{"compound": "Na6BiTeF", "space_group": "I4mm, tetragonal", "method": "DFT-r2SCAN", "E_f [eV/atom]": -1.21}
{"compound": "ZrSnF6", "space_group": "P2/c, monoclinic", "method": "r2SCAN+rVV10", "frequency of the lowest-lying optic mode at the zone centre [cm⁻¹]": 47, "maximum zone-center phonon frequency with LO-TO splitting [cm⁻¹]": 590, "minimum principal static dielectric constant εs,min": 10.02}
{"compound": "Ti2Ga", "space_group": "P63/mmc", "method": "r2SCAN+rVV10", "remark": "the magnetic order is undecided", "largest site-resolved magnetic moment [μ_B]": 0.32, "μ_0M_s [T]": 0.15, "magnitude of the spin polarisation P at the Fermi energy [%]": 18, "ferromagnetic stabilization energy relative to the lowest competing magnetic order [meV per magnetic atom]": 0.0}
{"compound": "GeSb2", "space_group": "Pnma, orthorhombic", "method": "DFT-r2SCAN", "E_f [eV/atom]": 0.07}
{"compound": "GeBr2", "space_group": "Pnnm, orthorhombic", "method": "optB86b-vdW", "computed band gap [eV]": 1.49}
{"compound": "BeGa2S4", "space_group": "I-4, tetragonal", "method": "DFT-r2SCAN", "E_f [eV/atom]": -0.94}
{"compound": "Li2ThAs2", "space_group": "P-3m1, trigonal", "method": "HSE06+D3", "computed Eg^dir [eV]": 1.69, "computed band gap with SOC [eV]": 1.24, "crystallographic density Dx [g/cm3]": 6.31, "decomposition energy ΔEd (compound minus competing phases) [meV per atom]": 42}
{"compound": "Sr4H4I3Br", "space_group": "P3m1, trigonal", "method": "r2SCAN+rVV10", "magnetization M [Bohr magnetons per atom]": 0.00}
{"compound": "Hg2GeTe4", "space_group": "I-4", "method": "r2SCAN+rVV10", "V/N [Å³/atom]": 32.6}
{"compound": "rock salt SrO", "space_group": "Fm-3m, cubic", "method": "optB86b-vdW", "magnetization M [Bohr magnetons per atom]": 0.00}
{"compound": "tetragonal BiOBr", "space_group": "P4/nmm, tetragonal", "method": "DFT-HSE06", "computed Eg^dir [eV]": 3.42, "observed": "smallest direct gap 3.0 eV (293 K, optical absorption)"}
{"compound": "La2Au", "space_group": "Cmcm", "method": "DFT-r2SCAN", "computed band gap [eV]": 0.00}